Calculations on Ru migration by the vacancy mechanism in VN in P-6m2 (on N's site, paired with a vacancy of N, rich limits set by the pure elements or spontaneous vacancies, ignoring other compounds) with r2SCAN (remark: this method missed its lab check; an upper bound; a lower path may be missing; diffusion in real samples may be far faster) yield a Q with thermal equilibrium vacancies (V-rich limit) of 3.36 eV and a Q with thermal equilibrium vacancies (N-rich limit) of 6.07 eV.